Calculated properties

formula, space group, theory, result
tetragonal Cs₂CaEuSb₂, P-4m2, r2SCAN+rVV10, mean Bader basin volume (Cs) 44.9 Å³; mean Bader basin volume (Ca) 17.2 Å³; mean Bader basin volume (Eu) 25.2 Å³; mean Bader basin volume (Sb) 64.4 Å³
monoclinic Ca₂Co₂CP₂, C2/m, r2SCAN meta-GGA, mean Bader basin volume (Ca) 12.8 Å³; mean Bader basin volume (Co) 12.1 Å³; mean Bader basin volume (C) 13.7 Å³; mean Bader basin volume (P) 22.6 Å³
monoclinic Cs₆AgAu₂Br₃, C2/m, r2SCAN+rVV10, mean Bader basin volume (Cs) 41.4 Å³; mean Bader basin volume (Ag) 54.3 Å³; mean Bader basin volume (Au) 52.3 Å³; mean Bader basin volume (Br) 48.6 Å³
La3RhIn3Si2, P-62m, r2SCAN meta-GGA, mean Bader basin volume (La) 23.1 Å³; mean Bader basin volume (Rh) 23.4 Å³; mean Bader basin volume (In) 23.2 Å³; mean Bader basin volume (Si) 27.6 Å³
monoclinic Li₄Ni₃Cr₃Te₂O₁₆, Cm, r2SCAN+U, mean Bader basin volume (Li) 3.0 Å³; mean Bader basin volume (Ni) 8.5 Å³; mean Bader basin volume (Cr) 7.6 Å³; mean Bader basin volume (Te) 8.9 Å³; mean Bader basin volume (O) 12.8 Å³
SrAu2Si2, P4/nmm, r2SCAN meta-GGA, mean Bader basin volume (Sr) 17.8 Å³; mean Bader basin volume (Au) 24.7 Å³; mean Bader basin volume (Si) 16.3 Å³
orthorhombic ordered Rb₀.₅K₀.₅AgBr₂, I222, r2SCAN+rVV10, mean Bader basin volume (Rb) 27.0 Å³; mean Bader basin volume (K) 22.0 Å³; mean Bader basin volume (Ag) 24.4 Å³; mean Bader basin volume (Br) 37.5 Å³
ZrCuP, P-6m2, r2SCAN meta-GGA, mean Bader basin volume (Zr) 14.0 Å³; mean Bader basin volume (Cu) 13.3 Å³; mean Bader basin volume (P) 18.2 Å³
Pd2CuBi, Fm-3m, r2SCAN meta-GGA, mean Bader basin volume (Pd) 17.5 Å³; mean Bader basin volume (Cu) 13.0 Å³; mean Bader basin volume (Bi) 19.5 Å³
orthorhombic Sc₃Fe₄Si₄, Immm, r2SCAN meta-GGA, mean Bader basin volume (Sc) 10.7 Å³; mean Bader basin volume (Fe) 13.8 Å³; mean Bader basin volume (Si) 19.2 Å³
tetragonal NdMn₂Ge₂, I4/mmm, r2SCAN meta-GGA, mean Bader basin volume (Nd) 20.4 Å³; mean Bader basin volume (Mn) 14.4 Å³; mean Bader basin volume (Ge) 22.9 Å³
Ni6GaAl, P4/mmm, r2SCAN meta-GGA, mean Bader basin volume (Ni) 12.1 Å³; mean Bader basin volume (Ga) 10.9 Å³; mean Bader basin volume (Al) 5.0 Å³
monoclinic Zr₄Nb₂Au₃C₃, C2/c, r2SCAN meta-GGA, mean Bader basin volume (Zr) 13.2 Å³; mean Bader basin volume (Nb) 13.5 Å³; mean Bader basin volume (Au) 25.1 Å³; mean Bader basin volume (C) 13.4 Å³
orthorhombic Ni₆Zn₅In, Immm, r2SCAN meta-GGA, mean Bader basin volume (Ni) 12.4 Å³; mean Bader basin volume (Zn) 11.4 Å³; mean Bader basin volume (In) 14.9 Å³
cubic HoIr₂, Fd-3m, r2SCAN meta-GGA, mean Bader basin volume (Ho) 14.6 Å³; mean Bader basin volume (Ir) 19.2 Å³
rhombohedral Cs₆RaBr₈, R-3, r2SCAN+rVV10, mean Bader basin volume (Cs) 38.9 Å³; mean Bader basin volume (Ra) 31.9 Å³; mean Bader basin volume (Br) 45.3 Å³
rhombohedral K₃Na₃NiF₈, R-3m, r2SCAN+U, mean Bader basin volume (K) 18.3 Å³; mean Bader basin volume (Na) 8.4 Å³; mean Bader basin volume (Ni) 9.0 Å³; mean Bader basin volume (F) 16.3 Å³
tetragonal La₅Cu₂Al, I4/mcm, r2SCAN meta-GGA, mean Bader basin volume (La) 28.2 Å³; mean Bader basin volume (Cu) 25.8 Å³; mean Bader basin volume (Al) 35.9 Å³
orthorhombic La₂Se₂S, Ibam, r2SCAN+rVV10, mean Bader basin volume (La) 22.1 Å³; mean Bader basin volume (Se) 36.6 Å³; mean Bader basin volume (S) 27.5 Å³
trigonal Zr₂Co₃CuAl₂, P3m1, r2SCAN meta-GGA, mean Bader basin volume (Zr) 13.8 Å³; mean Bader basin volume (Co) 18.2 Å³; mean Bader basin volume (Cu) 17.9 Å³; mean Bader basin volume (Al) 9.5 Å³
hexagonal YCuSi, P6₃/mmc, r2SCAN meta-GGA, mean Bader basin volume (Y) 15.3 Å³; mean Bader basin volume (Cu) 17.3 Å³; mean Bader basin volume (Si) 23.2 Å³
β-W-type Nb₃In, -, r2SCAN meta-GGA, mean Bader basin volume (Nb) 18.0 Å³; mean Bader basin volume (In) 20.7 Å³
La2YAu, P4mm, r2SCAN meta-GGA, mean Bader basin volume (La) 33.9 Å³; mean Bader basin volume (Y) 21.8 Å³; mean Bader basin volume (Au) 33.5 Å³
orthorhombic NaLi₄F₆, Cmcm, r2SCAN meta-GGA, mean Bader basin volume (Na) 7.4 Å³; mean Bader basin volume (Li) 2.8 Å³; mean Bader basin volume (F) 13.7 Å³
monoclinic Ba₂SrNpO₆, P2₁/c, r2SCAN+U, mean Bader basin volume (Ba) 24.5 Å³; mean Bader basin volume (Sr) 16.2 Å³; mean Bader basin volume (Np) 13.8 Å³; mean Bader basin volume (O) 15.5 Å³
orthorhombic CaNiTa₂N₄, Cmcm, r2SCAN meta-GGA, mean Bader basin volume (Ca) 11.0 Å³; mean Bader basin volume (Ni) 9.3 Å³; mean Bader basin volume (Ta) 10.2 Å³; mean Bader basin volume (N) 12.0 Å³
monoclinic HgGaCl₃, P2₁, r2SCAN+rVV10, mean Bader basin volume (Hg) 29.0 Å³; mean Bader basin volume (Ga) 12.7 Å³; mean Bader basin volume (Cl) 28.3 Å³
C16H11MnMoO9S2, P-1, r2SCAN+rVV10, mean Bader basin volume (Mn) 9.1 Å³; mean Bader basin volume (Mo) 12.6 Å³; mean Bader basin volume (H) 6.4 Å³; mean Bader basin volume (C) 9.5 Å³; mean Bader basin volume (O) 17.9 Å³; mean Bader basin volume (S) 23.5 Å³
rhombohedral MgVI₆, R-3m, r2SCAN+U+rVV10, mean Bader basin volume (Mg) 6.2 Å³; mean Bader basin volume (V) 10.9 Å³; mean Bader basin volume (I) 49.0 Å³
BaLaIn2Sn2, P-3m1, r2SCAN meta-GGA, mean Bader basin volume (Ba) 31.0 Å³; mean Bader basin volume (La) 25.9 Å³; mean Bader basin volume (In) 33.8 Å³; mean Bader basin volume (Sn) 37.0 Å³
orthorhombic Ba₃P₃O₁₀Br, P2₁2₁2₁, r2SCAN meta-GGA, mean Bader basin volume (Ba) 24.8 Å³; mean Bader basin volume (P) 2.8 Å³; mean Bader basin volume (O) 16.1 Å³; mean Bader basin volume (Br) 39.1 Å³
orthorhombic KCeNiS₃, Cmcm, r2SCAN meta-GGA, mean Bader basin volume (K) 21.4 Å³; mean Bader basin volume (Ce) 18.5 Å³; mean Bader basin volume (Ni) 13.3 Å³; mean Bader basin volume (S) 30.6 Å³